First-principles data

formula; space group; system; method; minimum optical phonon frequency ω_min at the Γ point (imaginary modes negative) [cm-1]
hexagonal close-packed lutetium; -; uniaxial strain ∥ [11-20]: -1.5%; vdW-DF2; 65.34
Li8Cu; I4/mmm; -; PET-OMat-S (machine-learned potential); 125.3
TiGe; Cmmm; -; r²SCAN; 92.12
Sc2Au2In3; C2/m; -; PET-MAD-S 1.6 (machine-learned potential); 49.20
UB2C; R-3m; -; GGA-PBEsol; 97.78
Sc3BiO; Pm-3m; -; vdW-DF2; 100.6
MgTiCdGa; Pmmm; -; PET-OMat-S (machine-learned potential); 109.9
BeSiP2; Amm2; -; PET-OMat-S (machine-learned potential); 122.8